compound; symmetry; system; method; calculated band gap [eV]
GaAlNAs(11-20) slab; R3m, rhombohedral; 5.3 Å thick; PBEsol; 0.51